Computed values

| formula | functional | d(C_ads–Ir_surf), shortest [angstrom] | d(N_ads–Ir_surf), shortest [angstrom] | d(Si_ads–Ir_surf), shortest [angstrom] | C-C bond length of the adsorbed species [angstrom] | longest C-N bond length in the adsorbate [angstrom] | intra-adsorbate N–Si bond length [angstrom] |
|---|---|---|---|---|---|---|---|
| cyclo-C(CH₃)N(CH₃)SiHN(CH₃) adsorption structure on Ir(111) | rev-vdW-DF2 | 2.15 | 2.12 | 2.30 | 1.51 | 1.52 | 1.85 |